Q: What does HSE06 on r²SCAN geometries give for a Ga atom (bonded to 4 O at 1.83 to 1.89 Å) in Ga-Zn-O in the amorphous phase (Ga:Zn at. ratio 2:1) (defect-free, melt-quenched sample 8) (remark: such values missed their lab check; a learned potential made the glass)?
A: The ⁷¹Ga NMR quadrupolar coupling parameter C_Q is 19.7 MHz.

Task: estimate the harmonic transition-state theory on optB88-vdW//rev-vdW-DF2 result for CH₃CH₂OH(ad) → CH₃CH₂O(ad) + H(ad) on EtCp/Rh(111) (EtCp precoverage 1.9 × 10¹⁴ cm⁻²) (supercell area of 1.57 nm²) (remark: the same calculation in rev-vdW-DF2 missed its lab check on clean surfaces' barriers).
Answer: log₁₀ of the forward rate constant k_f (s⁻¹) at 200 °C 7.3, log₁₀ of the forward rate constant k_f (s⁻¹) at 300 °C 8.1, log₁₀ of the forward rate constant k_f (s⁻¹) at 400 °C 8.7 and log10 of the reverse rate constant in s⁻¹ at 300 °C, per site at unit coverages 7.2